Calculated properties

Bi3SbTe6 in Pm, #6 / r2SCAN+rVV10 / formation energy -0.23 eV/atom
Na3AcBi2Se6 in C2/m, light: 520, lifetime: 1, gap: HSE06, bands: semilocal / HSE06, with r2SCAN's spin-orbit correction / theoretical band gap in the cell 1.95 eV